Calculated properties

Compound	Symmetry	System	Functional	Result
BeMgTe₂	P3m1	-	r2SCAN+rVV10	ΔHf -0.6 eV per atom
AgNbLa₂	P4/nmm	-	PET-OMat, harmonic, on a structure that the potential relaxed and DFT didn't	frequency of the softest zone-centre optic mode with a machine-learning interatomic potential (negative when imaginary) 1 cm^-1; MLIP highest zone-center phonon frequency without the non-analytical correction 253 cm^-1; lowest cell-doubling zone-boundary phonon frequency (MLIP, imaginary modes shown as negative) -98 cm^-1; largest imaginary phonon frequency from a machine-learning potential (given as negative, 0 if none) -98 cm^-1; highest phonon wavenumber calculated with a machine-learning force field 253 cm^-1
Mn2FeB6	P63/mmc	-	r2SCAN	volume per atom 8 Å^3/atom
CrCoIrPdPtZn3	P4mm	-	r2SCAN	ΔHf -0.3 eV per atom
Gd4O5	Iba2	-	r2SCAN	computed minimum direct band gap 0.72 eV
IrFe₃Ca₂Si₄	P1	-	r2SCAN	theoretical density 5.71 g/cm3; E_hull (compound itself excluded from the hull) 34 meV per atom; E_coh 4.91 eV per atom; electronic density of states at the Fermi level N(EF) 0.42 per eV per atom
AlAuTeO₆	C2/m	NM calculation	r2SCAN	volume per atom 12 Å^3/atom
GaBiCaO₄	P2₁/c	NM calculation	r2SCAN+U	volume per atom 15 Å^3/atom